First-principles data

HSE06 hybrid DFT gives the bismuth–nitrogen complex (Bi_Si–N_i) in diamond cubic Si (#227) (charge +1, spin 1/2, about Cs symmetry, nucleus: Si with 4 Si at 2.34 to 2.36 Å, 3.73 Å from the atom with the most spin, mean of 2 alike) (remark: sensitive to the k-mesh; the isotropic part lacks core polarization) a principal ²⁹Si hyperfine value (smallest in size) of -18.2 MHz, a principal ²⁹Si hyperfine value (middle in size) of -18.9 MHz and a principal ²⁹Si hyperfine value (largest in size) of -28.5 MHz. HSE06 hybrid DFT gives a cadmium substitutional on silicon in β-Si3N4 (#176) (charge -1, spin 1/2, about Cs symmetry, nucleus: Si with 4 N at 1.73 to 1.74 Å, 3.3 Å from the atom with the most spin, mean of 2 alike) (remark: the isotropic part lacks core polarization) a principal ²⁹Si hyperfine value (smallest in size) of 1.66 MHz, a principal ²⁹Si hyperfine value (middle in size) of 3.02 MHz and a principal ²⁹Si hyperfine value (largest in size) of 3.11 MHz. HSE06 hybrid DFT gives the boron–chlorine complex (B_Si–Cl_C) in 4H-SiC (4H polytype, charge +1, spin 1/2, on the hexagonal site of C and the quasi-cubic site of Si, about C1 symmetry, nucleus: Si with 4 C at 1.87 to 1.90 Å, 3.14 Å from the atom with the most spin) (remark: rough, as it's sensitive to the k-mesh; the isotropic part lacks core polarization) a principal ²⁹Si hyperfine value (smallest in size) of -22.3 MHz, a principal ²⁹Si hyperfine value (middle in size) of -22.5 MHz and a principal ²⁹Si hyperfine value (largest in size) of -26.0 MHz. HSE06 hybrid DFT predicts that the carbon–sulfur complex (C_O–S_O) in low quartz (SiO2) (charge +1, spin 1/2, about C1 symmetry, nucleus: Si with 3 O at 1.58 to 1.60 Å and 1 S at 2.27 Å, 3.61 Å from the atom with the most spin) (remark: the isotropic part lacks core polarization) has a principal ²⁹Si hyperfine value (smallest in size) of -67.2 MHz, a principal ²⁹Si hyperfine value (middle in size) of -67.5 MHz and a principal ²⁹Si hyperfine value (largest in size) of -84.8 MHz. HSE06 hybrid DFT predicts that the aluminum–fluorine complex (Al_Si–F_O) in sinoite (Si2N2O) (charge -1, spin 1/2, about C1 symmetry, nucleus: Si with 3 N at 1.75 to 1.78 Å and 1 F at 1.93 Å, with the most spin) (remark: this charge is never the stable one; the isotropic part lacks core polarization) has a principal ²⁹Si hyperfine value (smallest in size) of -632 MHz, a principal ²⁹Si hyperfine value (middle in size) of -639 MHz and a principal ²⁹Si hyperfine value (largest in size) of -759 MHz.